Calculated properties

Formula; Symmetry; Functional; Theoretical band-gap energy [eV]; experimental value
hexagonal KZn₄SbO₇; P6₃mc; HSE06; 2.88; -
triclinic Gd₂Mo₄O₁₅; P1̄; r2SCAN+U; 2.90; -
tetragonal ordered Mg₀.₈Cd₀.₂Te; I4̄; HSEsol; 2.90; -
rhombohedral Cu₃ScSe₃; R3̄; DD-RSH-CAM with spin-orbit coupling; 1.92; -
Cs2Rh2Sn; R-3m; r2SCAN+rVV10; 0.00; -
orthorhombic MgGa₂SnN₄; Pmn2₁; evGW0; 2.96; -
trigonal SbTe; P3̄m1; r2SCAN+D4; 0.00; -
AgZn2InS4; I-42m; DD-r2SCANH with spin-orbit coupling; 2.61; Ag0.5In0.5ZnS2 (alloy): optical gap = 1.95 eV (solid solution of ZnS and AgInS2)
CuZn2AlSe4; I-42m; DD-r2SCANH with spin-orbit coupling; 2.51; -
triclinic MgS₂O₇; P1̄; HSE06; 7.94; -
beta-ZnP2; P21/c; HSE06; 1.44; band gap = 1.6 eV (black modification (type 2), single crystal, 2 K, from D exciton series, E perpendicular to c)
monoclinic La₂SiN₃; C2/m; DD-RSH-CAM with spin-orbit coupling; 1.26; -